DFT (PBEsol) gives scandium trialuminide (Al$_3$Sc) [Pm$\bar{3}$m] (L12 structure, under a constant hydrostatic tension of 2 GPa, in shear on (111) along [11-2], other stresses relaxed, stress and strain counted from the hydrostatic state) a shear stress (true) at 14% applied shear strain of 5.69 GPa, a shear stress (true) at 17.5% applied shear strain of 6.04 GPa, a shear stress (true) at 21% applied shear strain of 6.20 GPa, a shear stress (true) at 22.8% applied shear strain of 6.04 GPa and a shear stress (true) at 24.5% applied shear strain of 5.57 GPa.
r2SCAN meta-GGA predicts that B on C's site next to B on C's site in 4H-SiC [P63mc] (4H polytype, charge 0, on the C site with 4 Si at 1.89 Å, atom: Si with 2 C at 1.84 to 1.85 Å and 2 B at 1.97 to 1.98 Å, 2.0 Å from the defect) has a net Bader charge on Si in the ground state of 2.27 e and a change in Si Bader charge relative to the perfect crystal of -0.46 e.
B3LYP-D4/C-PCM gives the first transition state in the aqueous oxidation of the Ge-Si bond of GeH2(SiH3)-SiH3 (a cluster model of SiGe) by HO2⁻ (4 further explicit waters, etchant at 1 mol/L, multistep oxidation; at this point: Si-O forms) a Ge(central)–Si(leaving) bond length of 2.385 Å and a magnitude of the imaginary vibrational frequency of 60 cm^-1.
r2SCAN meta-GGA predicts that a Na atom occupying a Ta lattice site (Na$_{\mathrm{Ta}}$) in tantalum diboride (TaB$_2$) [P6/mmm] (remark: not checked against measurements; the ideal crystal is unstable in this method) has a heat of solution of sodium (references: bulk Na and bulk Ta) of 0.79 eV.
RPBE ΔSCF on r2SCAN+rVV10 geometries gives a surface Co atom (bonded to H and 9 Co, and to O of the adsorbate; 0.1 Å above the adsorbate-free surface's top heavy atom) beside the adsorbed product of the step OH* → O* + H* (earlier: OH is adsorbed alone) on clean Co(0001) surface (coverage 1.19 per nm²) (remark: the product may have lower forms; about the mean of a spin-split line) a XPS chemical shift of Co 2p3/2 from the substrate component of -0.03 eV.
PBEsol ΔSCF on r2SCAN+rVV10 geometries predicts that a surface O atom (bonded to H and 2 Y; donating an H bond to O; 0.1 Å above the adsorbate-free surface's top heavy atom) beside reacted acetylacetone (enol) (split into C5H7O2 (on Y) and H (on O)) on hydroxylated (111)-oriented slab of bixbyite Y$_2$O$_3$ with 3.1 bridged OH groups per nm² (coverage 0.52 per nm²) (remark: its lab check passed, but had no case like this; other products may be lower) has an O 1s BE (vs. E$_{vac}$ of the adsorbate-free surface, one-point calibration to experiment) of 534.51 eV and a XPS chemical shift of O 1s from the substrate component of 1.37 eV.
r2SCAN-D4/SMD//B3LYP-D4 gives the aqueous cleavage of the Si-C bond of Si(OH)2F-CH2SiH3 (a cluster model of SiC or SiCO) by OH⁻ with N(CH3)4⁺ (3 further explicit waters, etchant at 1 mol/L, its parts already together, associative path) (remark: this method missed its lab check; the change with temperature is unreliable) a log10 of the Eyring rate constant per bond (s⁻¹) at 80 °C and 1 M preassociated etchant of -4.3.
r2SCAN meta-GGA predicts that Al$_{\mathrm{i}}$ migration in trimolybdenum silicide (Mo$_3$Si) [Pm$\bar{3}$n] (remark: not checked against measurements) has an energy cost of the true interstitial over the most stable form, where it replaces a host atom on its site of 0.05 eV.